{"formula": "Ga2GeTe4", "sg": "Pnma", "xc": "r2SCAN+rVV10", "energy of formation [eV per atom]": -0.18}
{"formula": "Al2WN4", "sg": "P6_3/mmc", "xc": "r²SCAN", "energy of formation [eV per atom]": -0.87}
{"formula": "FeInSn2", "sg": "Immm", "case": "no spin", "xc": "r²SCAN", "energy of formation [eV per atom]": 0.23}
{"formula": "Ba3P2F4", "sg": "C222", "xc": "r2SCANh", "energy of formation [eV per atom]": -3.12}